Computed values

## GaNi₂Al (Fm3̄m, #225), neutral V_Ga center, relative to the pure elements, supercell of 32 atoms
PBE results
E_form: 1.7 eV

## TaNbN₂ (P6̄, #174), neutral Ta_Nb center (site 3 of 3), 36 atoms per supercell
PBEsol results
mean radial displacement of the defect's first coordination shell (positive outward): -0.008 angstrom
maximum displacement of a host atom from its unrelaxed position: 0.008 angstrom

## Pt₄Ni₂Si₃ (Amm2, #38)
PET-OMat-S (machine-learned potential) results
enthalpy of formation: -0.6 eV per atom

## antifluorite diiridium phosphide (111), 6.5 Å slab
PBE results
mean nearest-neighbour (NN) spacing: 2.379 angstrom
film thickness (nucleus to nucleus): 4.584 angstrom
shortest nearest-neighbor distance: 2.377 angstrom

## Ga3Al4As7 (Cm), Zn substituting for Ga (site 2 of 3), 1 in 9
PBE results
calculated largest gap near EF: 0.606 eV
calculated energy gap between occupied and unoccupied states: 0.000 eV

## SrAl₂Si₂ (P3̄m1, #164)
PW91 results
density of states within about 0.2 eV of the Fermi energy: 0.133 states/eV per atom

## WS₂ (tungsten disulfide), nanosheet
PBE results
CBM depth below vacuum: 3.9 eV

## SiSn (100) (Pmm2, #25), 6.4 Å thick hydrogen-passivated film
PBE results
surface energy γ relative to the bulk crystal and gas-phase H₂: 0.227 J m-2